Simulation summary

transition-state theory on r2SCAN+rVV10 (no better than guessing on published processes) run on bare TiN(100) surface versus an amorphous SiO₂ surface with 4.1 OH per nm², initial uptake of (benzene)(1,3-cyclohexadiene)ruthenium after the inhibitor acetylacetone (enol) (100 Pa; a full layer wherever it stays), gas-phase precursor at a pressure of 10 Pa (remark: this method missed its lab check on sticking probabilities; first steps on ideal surfaces, not a film's selectivity; one patch of a glass that a learned potential made; the limits are for a further step that takes 1 s or no time; the slab has a lower form; this approach missed its lab check on selectivity; uptake on SiO2 may be too low; uptake on TiN(100) may be too low) finished: lower limit of log10 of the uptake rate on TiN(100) over that on SiO2 (150 °C) = -60.9, lower limit of log10 of the uptake rate on TiN(100) over that on SiO2 (250 °C) = -49.2, lower limit of log10 of the uptake rate on TiN(100) over that on SiO2 (350 °C) = -41.2, upper limit of log10 of the uptake rate on TiN(100) over that on SiO2 (150 °C) = -58.2, upper limit of log10 of the uptake rate on TiN(100) over that on SiO2 (250 °C) = -44.4, upper limit of log10 of the uptake rate on TiN(100) over that on SiO2 (350 °C) = -35.0